cubic Rh (#225), cleavage along a (111) plane doped with Co at Rh sites, cobalt sheet concentration 4.0/nm², equivalent to 1 in every 4 primitive planar cells, neutral supercell, split at an interlayer distance of 2.19 Å / r2SCAN (remark: this method missed its lab check; r2SCAN probably overstates the clean faces' magnetism) / change in relaxed cleavage energy per cobalt atom (energy of segregation from the crystal to the cleaved surface, negative means embrittlement): -0.08 eV / change in relaxed work of separation ΔW_sep/W_sep,0 relative to the pure crystal: -1.1 %